When As4 Te3 (space group R-3m) is calculated with PET-OMAD-S (machine-learned potential), the average volume per atom is 25 Å³/atom.
We ran DFT (PBEsol) on Ba1 Cd1 O1 Te1 (space group P63mc) and found that its formation energy per atom is -1.6 eV atom⁻¹.
We ran PET-MAD-S 1.6+D3(BJ) (machine-learned potential) on F3 La3 S1 Se2 (space group R32) and found that its formation energy per atom is -3.4 eV atom⁻¹.
When Ag1 Al2 Co2 (space group Cm) is calculated with MS-B86bl, the mean density of states in a window of roughly ±0.4 eV centred on EF is 0.571 states/eV per atom, the spin polarisation near the Fermi level is -32.62 % and the maximum spin magnetic moment on a single atom is 1.441 Bohr magnetons.
We ran optB86b-vdW on In2 Rh2 Sn1 (space group P-3m1) (ε_biax = -1.5% in the (0001) plane) and found that its mean density of states in a window of roughly ±0.2 eV centred on EF is 0.432 states/eV per atom, its E(ε) − E(0) is 6.268 meV atom⁻¹ and its average in-plane normal stress (+ tensile, − compressive) is -3.386 GPa.
When Pt1 S4 Se2 Sn2 (space group C2/m) (ε_biax = -1% in the (100) plane) is calculated with PET-OMat-S+D3(BJ) (machine-learned potential), the average volume per atom is 22 Å³/atom.
When Pd2 Ti1 (space group I4/mmm) (+2% axial strain in the [100] direction) is calculated with LAK (remark: doubtful), the E(ε) − E(0) is -2.652 meV atom⁻¹.
When hcp Ru (space group P63/mmc) (-2% uniaxial strain along [1-100]) is calculated with HSE06 hybrid DFT, the minimum optical phonon frequency ω_min at the Γ point (imaginary modes negative) is 207.9 cm⁻¹.
We ran PET-OMAD-S (machine-learned potential) on LiO8 (space group Cm) and found that its minimum optical phonon frequency ω_min at the Γ point (imaginary modes negative) is -55.04 cm⁻¹.
We ran HSE06 hybrid DFT on Zn2SnGeP4 (space group I-4) and found that its formation energy per atom is -0.3 eV atom⁻¹.
We ran r2SCAN meta-GGA on Ca1 Mg2 Ni2 (space group I4/mmm) and found that its average volume per atom is 19 Å³/atom.
When C3 Hf2 Ta1 (space group I4/mmm) is calculated with HSE06 hybrid DFT, the average volume per atom is 12 Å³/atom.
When Si3GeS6Se2 (space group P1) is calculated with r2SCAN meta-GGA, the me* is 0.96 m₀.
When Ir2 Ti1 Zn1 (space group P4/mmm) is calculated with DFT (PBEsol), the B0 is 251 GPa.
We ran DFT (PBEsol) on Ag2 Al1 Ca3 (space group Cmmm) and found that its average volume per atom is 24 Å³/atom.
We ran DFT (PBEsol) on CdMg5S5Se (space group P3m1) and found that its formation energy per atom is -1.3 eV atom⁻¹.
When Sr2CaPbTe4 (space group P2/m) is calculated with HLE16, the relative permittivity εr (electronic contribution, averaged over directions) is 6.269 and the orientationally averaged refractive index in the long-wavelength limit is 2.504.
We ran HSE06 hybrid DFT on CuSiP2 (space group I-42d) (on the lattice of CuGeP2) and found that its computed band gap is 0.0 eV.
When La1 Mg4 (space group I4/m) is calculated with vdW-DF-C09, the average volume per atom is 26 Å³/atom.
When Cu2 Ni1 Sn4 (space group C2/m) (+1% axial strain in the [001] direction) is calculated with PET-OMat-S (machine-learned potential), the average volume per atom is 19 Å³/atom.
When HfSi2GeO8 (space group Cmm2) (at 3 GPa) is calculated with r2SCAN meta-GGA, the computed band gap is 3.5 eV.
When VB2 (vanadium diboride) (space group R-3m) (constrained to the WB2 lattice) is calculated with r2SCAN meta-GGA, the minimum optical phonon frequency ω_min at the Γ point (imaginary modes negative) is 241.5 cm⁻¹.
We ran HSE06 hybrid DFT on SrCa2O3 (space group P-3m1) (at 3 GPa) and found that its computed band gap is 4.9 eV.
We ran DFT (PBEsol) on In2 N1 Zr6 (space group Fm-3m) (constrained to the Ti6In2N lattice) (remark: doubtful) and found that its total EPC strength λ is 1.502 and its electron mean free path (EMFP) at 300 K is 1.190 nm.
We ran HSE06 hybrid DFT on Ag2 Au1 In1 (space group I4/mmm) and found that its stiffness matrix element C13 is 82.33 GPa, its stiffness matrix element C33 is 110.7 GPa, its stiffness matrix element C44 is 36.42 GPa and its Poisson's ratio (Voigt–Reuss–Hill average) is 0.390.
When Ge1 Rh1 Ru1 Ti1 (space group F-43m) is calculated with HSE12 (remark: without LO-TO splitting), the highest-frequency Γ mode without LO–TO splitting is 251 cm⁻¹.
We ran r2SCAN meta-GGA on Ba1 Eu4 Y1 (space group P4/mmm) (remark: doubtful: it relaxed to a cell whose proportions differ from the given one's by over 8%) and found that its mean density of states in a window of roughly ±0.2 eV centred on EF is 1.273 states/eV per atom, its spin polarisation near the Fermi level is 28.76 % and its maximum spin magnetic moment on a single atom is 7.414 Bohr magnetons.
We ran DFT (PBEsol) on NiAsS (nickel arsenide sulfide) (space group Pmn21) and found that its mean density of states in a window of roughly ±0.2 eV centred on EF is 0.589 states/eV per atom, its Hill-averaged shear modulus GH is 57.01 GPa, its E_Hill is 149.2 GPa, its Poisson's ratio (Voigt–Reuss–Hill average) is 0.309, its longitudinal sound velocity vl (polycrystalline) is 5.850 km s⁻¹ and its vt (polycrystal) is 3.076 km s⁻¹.
When Mg3 S1 Te2 (space group Cc) (P = 1.5 GPa) is calculated with HISS, the computed band gap is 3.7 eV.
When Pt1 S6 Sn1 Zr1 (space group P3m1) (under +0.75% shear between [11-20] and [1-100]) is calculated with rVV10, the computed band gap is 0.5 eV.
We ran HSE06 hybrid DFT on C3 Nb1 Ta1 Ti2 (space group R3m) and found that its average volume per atom is 12 Å³/atom.
We ran r2SCAN+rVV10 on B1 Co1 Mn1 (space group Ima2) and found that its net magnetization is 1.4 μB per atom.